| Crystal | System | Theory | Remark | Stable charge with the Fermi level at the VBM of amorphous In2O3 [e] | Stable charge with the Fermi level at the CBM of amorphous In2O3 [e] |
|---|---|---|---|---|---|
| V_O–La complex (2 La in place of 2 Hf adjacent to the vacancy) near the HfO₂/In₂O₃ interface (both amorphous) | within non-crystalline HfO₂, 5.4 Å from interface no. 1 | TASK | one site in one model; shallow levels aren't counted | 2 | 0.00 |